ordered Mg0.25Zn0.75Se (P-43m), Cr dopant on a Zn site (Cr_Zn), an ordered alloy | r2SCAN with HSE06 band edges (remark: this method missed its lab check on levels) | zero-phonon line for electron capture in charge state +1 1.72 eV | reorganisation energy λ for electron capture by a centre of charge +1 0.34 eV | avg. phonon energy (e⁻ capture at q = +1) 24 meV | HR factor S, lower limit (e⁻ capture, charge state +1) 13.9 | classical electron capture barrier ΔE_b (initial charge +1) 1.43 eV | free-to-bound emission linewidth at 300 K (electron capture in charge state +1) 0.32 eV